BiBa$_2$KO$_5$ (space group #71) was studied in DFT-PBEsol (remark: doubtful), where its direction-averaged hole mass m$_h$ (harmonic mean) equals 1.766 mₑ.